Compound, Space group, Theory, Remark, Formation energy [eV per atom], experimental value
hexagonal MoC2, P6_222, DFT (LDA), -, 1.11, -
kyanite (Al2SiO5), -, PBE+D3, -, -2.95, "formation enthalpy = -617.4 kcal/mol (disthene (kyanite), 298 K)"
TaWCo6, Fm-3m, DFT-r2SCAN, -, 0.03, -
rhombohedral Tl6SeO6, R-3, DFT-PBE, -, -0.64, -
monoclinic SrSnS2, P2_1/c, PET-OMat-S (machine-learned potential), -, -1.31, -
tetragonal YSc2In3N6, I4mm, PET-OMAD-S (machine-learned potential), -, -0.89, -
tetragonal SrFe2As2 (Sr-122), I4/mmm, rSCAN, doubtful: it includes the strain energy of another functional's geometry, -0.40, -
Pb2TeSe5, C2/c, MACE-MPA-0 (machine-learned potential), -, -0.18, -
orthorhombic K2TaNbS6, Pmm2, MACE-MPA-0 (machine-learned potential), -, -0.99, -
trigonal Ge2Sc2Te5, P-3m1, PET-OMat-S (machine-learned potential), -, -0.67, -
tetragonal BiNbO4 (bismuth niobate), P-4m2, MACE-MPA-0 (machine-learned potential), -, -2.01, -
monoclinic Ba2LaSbO6, C2/m, DFT-r2SCAN, doubtful: it includes the strain energy of another functional's geometry, -2.91, -
cubic Co2InGe, Fm-3m, PET-OMat-S (machine-learned potential), -, 0.10, -
ScGa3Al2N6, P3m1, PET-OMAD-S (machine-learned potential), -, -1.06, -
tetragonal LaNbO4 (lanthanum niobate), P-4m2, SevenNet-0 (machine-learned potential), -, -2.80, -
hexagonal SiGe, P6_3/mmc, DFT (LDA), -, 0.29, -
monoclinic TaSi4Ge5, Cm, DFT-PBEsol, -, 0.31, -
rhombohedral Na2ClI, R-3m, PET-OMat-S (machine-learned potential), -, -1.64, -
rhombohedral Ti4HfCN4, R3m, PET-OMat-S (machine-learned potential), -, -1.61, -
Li3TaSe2Te2, F-43m, MACE-MPA-0 (machine-learned potential), -, -0.89, -
monoclinic In3GaTe2Se2, C2, PET-MAD-S 1.6 (machine-learned potential), -, -0.48, -
SnSiO4, Cmmm, DFT (LDA), -, -2.50, -
ScInO3, Cm, DFT-PBEsol, doubtful: it includes the strain energy of another functional's geometry, -2.54, -
trigonal VPtSSe3, P3m1, rev-vdW-DF2, -, -0.55, -
tetragonal SnGeSi14, P-4m2, DFT-PBEsol, -, 0.05, -
tetragonal PtAl5, P4/mmm, MACE-MPA-0 (machine-learned potential), -, -0.32, -
tetragonal AgFe2BiO4, P4/nmm, PBE+U, -, -1.25, -
AuCu, Pm-3m, PBE+D3(BJ), doubtful: it includes the strain energy of another functional's geometry, -0.03, AuCu (phase not stated): formation enthalpy = -4.46 kcal/mol (298.15 K)
trigonal InAlAs2, P3m1, PET-OMat-S (machine-learned potential), -, -0.33, -
cubic Co2ReGa, Fm-3m, MACE-MPA-0 (machine-learned potential), -, 0.05, -
hexagonal NdNi2Si, P6_3/mmc, DFT-PBE, -, -0.57, -
cubic LiCo3C, Pm-3m, DFT-PBEsol, doubtful: it includes the strain energy of another functional's geometry, 0.07, -